Computed values

| Crystal | System | Method | DOS near E$_F$ (about ±0.2 eV) [states/eV per atom] |
|---|---|---|---|
| Pt | (110)-oriented surface, 9.7-Å-thick slab | r2SCAN | 1.707 |